Computed values

Formula, System, Theory, Remark, ¹⁷O QCC (C_Q) [MHz], EFG asymmetry parameter η
amorphous-phase InGaZnO4, "O atom (bonded to 1 In, 2 Ga and 1 Zn; 2.63 Å from the defect) at interstitial H (charge -1; as H on metal; nearest metals Zn at 1.8 Å, In at 2.0 Å, Ga at 2.8 Å, Ga at 3.1 Å and In at 3.2 Å)", DFT-r2SCAN, "such values missed their lab check; a learned potential made the glass; usually not the lowest form at this charge; the sign means little, as η is near 1", -3.09, 0.91